First-principles data

When Fe7 Pt1 (Im3̄m) (in the unit cell of Fe₇Ni) is calculated with DFT (PBEsol), the magnetic moment is 2.14 μB/atom.
We ran SOGGA on Ga1 In1 Ti1 Y1 (F4̄3m) (in the unit cell of YScInGa) and found that its magnetic moment is 0.28 μB/atom.
We ran PBEsol+SOC on C1 Fe1 Mg1 Ni2 (P4/mmm) (uniaxial strain ∥ [100]: -0.5%) and found that its magnetic moment is 0.02 μB/atom.
We ran vdW-DF2 on Co3 Cu1 Ti4 (Pmmm) (+4.5% shear deformation between [100] and [010]) and found that its magnetic moment is 0.23 μB/atom.
When Ga1 Gd1 O3 (C2/m) is calculated with hybrid DFT (HSE06), the magnetic moment is 1.40 μB/atom.
When Al3 Cu1 Ti2 (R3̄m) is calculated with hybrid DFT (HSE06), the magnetic moment is 0.32 μB/atom.
When Ba2 Ni1 O6 Te1 (Fm3̄m) is calculated with HSEsol (remark: not the ground state), the magnetic moment is 0.20 μB/atom.
Experimentally, Ni (Fm-3m) has a saturation moment per atom of 0.6 μB (bulk value). We ran optB86b-vdW on hcp Ni (P63/mmc) and found that its magnetic moment is 0.60 μB/atom.
We ran GAM on cubic perovskite CsVF₃ and found that its magnetic moment is 0.00 μB/atom.
We ran hybrid DFT (HSE06) on Ag1 Co1 Ga1 Zn1 (F4̄3m) and found that its magnetic moment is 0.44 μB/atom.
When Cr1 Pt4 V1 (Pmmm) (uniaxial strain ∥ [010]: -1.5%) is calculated with hybrid DFT (HSE06) (remark: doubtful: the cells may be in different spin or electronic states, so their differences needn't come from the stated change), the magnetic moment is 0.74 μB/atom.
When Sr2FeAuO6 (R-3) is calculated with DFT (r2SCAN) (remark: not the ground state), the magnetic moment is 0.50 μB/atom.
When Ba2 Fe1 La1 O6 (Fm3̄m) (in the unit cell of Ba₂ScFeO₆) is calculated with r²SCAN-L, the magnetic moment is 0.30 μB/atom.
When Fe1 Ni1 P1 (P6̄2m) (+3.6% shear deformation between [112̄0] and [0001]) is calculated with DFT (r2SCAN), the magnetic moment is 0.74 μB/atom.
We ran DFT (r2SCAN) on Ag1 Ca1 Eu1 Mg1 (F4̄3m) (remark: not the ground state) and found that its magnetic moment is 1.87 μB/atom.
When SnFe3Ge2 (P6/mmm) (-1.5% uniaxial strain along [11-20]) is calculated with hybrid DFT (HSE06), the magnetic moment is 1.32 μB/atom.
When Br6 Hf1 Mn1 (R3̄) is calculated with WC, the magnetic moment is 0.62 μB/atom.
We ran DFT (r2SCAN) on Mo1 O3 Y1 (Pnma) (uniaxial strain ∥ [001]: +1.2%) (remark: not the ground state) and found that its magnetic moment is 0.60 μB/atom.
When Ca1 F6 Mn1 (R3̄) (under biaxial strain of +1.5% in the (0001) plane, other dimensions fixed) is calculated with hybrid DFT (HSE06), the magnetic moment is 0.38 μB/atom.
We ran hybrid DFT (HSE06) on B2 Fe1 O6 Tl1 (R3̄) (remark: not the ground state) and found that its magnetic moment is 0.50 μB/atom.
We ran hybrid DFT (HSE06) on Ag1 Co1 Er1 (Imma) (in the unit cell of ErCoZn) and found that its magnetic moment is 1.44 μB/atom.
When Fe7 Mn1 N2 (I4/mmm) is calculated with MS0 (remark: not the ground state), the magnetic moment is 2.20 μB/atom.
When CaMo2O4 (I41/amd) is calculated with r²SCANh, the magnetic moment is 0.00 μB/atom.
When F6 K1 Os1 (R3̄m) is calculated with DFT (r2SCAN), the magnetic moment is 0.38 μB/atom.